Computed values

Within PBEsol, Al1 Pt4 Zn3 in #139 is found to have an elastic modulus C33 of 265.9 GPa, an elastic modulus C44 of 85.19 GPa, a VRH Poisson's ratio of 0.326, a longitudinal wave speed cL in a polycrystal of 4.580 km s⁻¹, a speed of sound (shear waves, polycrystal) of 2.328 km s⁻¹ and a ΘD (elastic) of 322.2 K.
Ru3 Ta4 W2 in #164 was studied in PBEsol, where its elastic modulus C33 equals 397.2 GPa, its elastic modulus C44 equals 97.04 GPa, its VRH Poisson's ratio equals 0.334, its longitudinal wave speed cL in a polycrystal equals 4.969 km s⁻¹, its speed of sound (shear waves, polycrystal) equals 2.482 km s⁻¹ and its ΘD (elastic) equals 330.7 K.
Within PBEsol, Ca1 Ir2 Si1 Sn1 in #107 is found to have an elastic modulus C33 of 174.8 GPa, an elastic modulus C44 of 58.46 GPa, a VRH Poisson's ratio of 0.272, a longitudinal wave speed cL in a polycrystal of 4.578 km s⁻¹, a speed of sound (shear waves, polycrystal) of 2.560 km s⁻¹ and a ΘD (elastic) of 319.6 K.
Ba2 Ga2 Sr1 in #164 was studied in PBEsol, where its elastic modulus C33 equals 31.84 GPa, its elastic modulus C44 equals 11.50 GPa, its intraband plasma frequency ωp (isotropic average) equals 2.403 eV, its intraband plasma frequency ωp (E ∥ ab) equals 2.343 eV, its free-carrier plasma energy in the c direction equals 2.520 eV and its directionally averaged resistivity–mean free path product equals 28.75 10⁻¹⁶ Ω m².
Within rev-vdW-DF2, chalcopyrite ZnSiSb2 is found to have an elastic modulus C33 of 75.93 GPa, an elastic modulus C44 of 37.98 GPa, an ω_max(Γ) of the simulation cell of 325.3 cm^-1, a VRH Poisson's ratio of 0.254, a longitudinal wave speed cL in a polycrystal of 4.248 km s⁻¹ and a speed of sound (shear waves, polycrystal) of 2.440 km s⁻¹.
ordered K2Te0.5Se0.5 in #123 was studied in HISS+SOC, where its elastic modulus C33 equals 27.98 GPa, its elastic modulus C44 equals 7.61 GPa, its VRH Poisson's ratio equals 0.278, its longitudinal wave speed cL in a polycrystal equals 3.311 km s⁻¹, its speed of sound (shear waves, polycrystal) equals 1.836 km s⁻¹ and its ΘD (elastic) equals 175.7 K.
Al1 B8 Nb2 Ta1 in #191 was studied in PBEsol, where its elastic modulus C33 equals 422.2 GPa, its elastic modulus C44 equals 122.4 GPa, its VRH Poisson's ratio equals 0.227, its longitudinal wave speed cL in a polycrystal equals 8.133 km s⁻¹, its speed of sound (shear waves, polycrystal) equals 4.832 km s⁻¹ and its ΘD (elastic) equals 766.9 K.
Within LDA, YCuOSe in P4/nmm is found to have an elastic modulus C33 of 121.5 GPa, an elastic modulus C44 of 32.78 GPa, a VRH Poisson's ratio of 0.310, a longitudinal wave speed cL in a polycrystal of 4.879 km s⁻¹, a speed of sound (shear waves, polycrystal) of 2.560 km s⁻¹ and a ΘD (elastic) of 342.6 K.
Within HSE06, La2 Ru1 Se1 in #123 is found to have an elastic modulus C33 of 173.3 GPa, an elastic modulus C44 of 31.36 GPa and a VRH Poisson's ratio of 0.304.
Ga3 Ir2 Ti3 in #189 was studied in PBEsol, where its elastic modulus C33 equals 287.7 GPa, its elastic modulus C44 equals 96.42 GPa, its VRH Poisson's ratio equals 0.296, its longitudinal wave speed cL in a polycrystal equals 5.192 km s⁻¹, its speed of sound (shear waves, polycrystal) equals 2.793 km s⁻¹ and its ΘD (elastic) equals 372.6 K.
Within PBEsol, Al2 Cu2 Ru1 in #156 is found to have an elastic modulus C33 of 266.1 GPa, an elastic modulus C44 of 41.45 GPa, a VRH Poisson's ratio of 0.346, a longitudinal wave speed cL in a polycrystal of 5.534 km s⁻¹, a speed of sound (shear waves, polycrystal) of 2.688 km s⁻¹ and a ΘD (elastic) of 371.3 K.
Within PBEsol, Cs1 Hg1 I6 In1 in #149 is found to have an elastic modulus C33 of 11.51 GPa, an elastic modulus C44 of 3.80 GPa, a VRH Poisson's ratio of 0.370, a longitudinal wave speed cL in a polycrystal of 1.769 km s⁻¹, a speed of sound (shear waves, polycrystal) of 0.804 km s⁻¹ and a ΘD (elastic) of 74.41 K.
Within SOGGA, RuPd2NiGe2 in P-4m2 is found to have an elastic modulus C33 of 317.0 GPa, an elastic modulus C44 of 39.47 GPa, a VRH Poisson's ratio of 0.396, a longitudinal wave speed cL in a polycrystal of 4.983 km s⁻¹, a speed of sound (shear waves, polycrystal) of 2.069 km s⁻¹ and a ΘD (elastic) of 289.4 K.
Within PBEsol, Al3 Cu2 La1 in #191 is found to have an elastic modulus C33 of 185.6 GPa, an elastic modulus C44 of 77.21 GPa, a VRH Poisson's ratio of 0.238, a longitudinal wave speed cL in a polycrystal of 5.747 km s⁻¹, a speed of sound (shear waves, polycrystal) of 3.371 km s⁻¹ and a ΘD (elastic) of 430.1 K.
Within PBEsol, Al1 C1 In1 Ti2 in #123 is found to have an elastic modulus C33 of 254.8 GPa, an elastic modulus C44 of 92.60 GPa, an intraband plasma frequency ωp (isotropic average) of 3.727 eV, an intraband plasma frequency ωp (E ∥ ab) of 3.755 eV, a free-carrier plasma energy in the c direction of 3.670 eV and a directionally averaged resistivity–mean free path product of 12.51 10⁻¹⁶ Ω m².
Ag1 Al1 Pd1 Pt1 in #139 was studied in PBEsol, where its elastic modulus C33 equals 218.2 GPa, its elastic modulus C44 equals 80.47 GPa, its VRH Poisson's ratio equals 0.338, its longitudinal wave speed cL in a polycrystal equals 4.587 km s⁻¹, its speed of sound (shear waves, polycrystal) equals 2.269 km s⁻¹ and its ΘD (elastic) equals 308.6 K.